Simulation summary

Li2HfCl6 [R-3], -3% uniaxial strain along [11-20] by rVV10 → elastic strain energy 2.942 meV per atom, σ_uniaxial (tensile > 0) -1.439 GPa
InAl2N3 [P-3m1, trigonal], +2% uniaxial strain along [1-100] by PBEsol → min. optical phonon freq. at Γ (imag. as negative) 150.6 cm^-1, Tr(κ_L)/3 at 300 K 12.17 W/m·K, lattice thermal conductivity perpendicular to the c axis at 300 K 12.86 W/m·K, phonon thermal conductivity along the c-axis at 300 K 10.78 W/m·K, average lattice thermal conductivity of the isotopically pure crystal at 300 K 12.18 W/m·K
PbAl4Sb4S [R3m, rhombohedral] by PET-OMat-S (machine-learned potential) → ΔE_f -0.19 eV atom⁻¹
VIr2Ni2 [C2/m, monoclinic] by r2SCAN → min. optical phonon freq. at Γ (imag. as negative) 115.1 cm^-1
Lu3Zr2N4 [P-3m1, trigonal], on the lattice of Y3Zr2N4 by r2SCAN → 300 K lattice-scattering resistivity in the basal plane 56.75 micro-ohm cm, c-axis resistivity due to electron-phonon scattering at 300 K 123.8 micro-ohm cm, λ_e-ph 0.591, electronic mean free path ℓ at 300 K 3.050 nm
Rb2SrSe2O8 [R-3m] by MS1 → atomic volume 16.9 Å^3/atom
MgNi3S4 [P-43m, cubic] by r2SCAN → ΔE_f -0.41 eV atom⁻¹
SiGe9 [I-4m2], +1.6% uniaxial strain along [110], other dimensions held by LDA → elastic strain energy 2.259 meV per atom, σ_uniaxial (tensile > 0) 2.080 GPa